[PBEsol+D3(BJ)] SSr3Te2 [I4/mmm]: calculated energy gap = 1.4 eV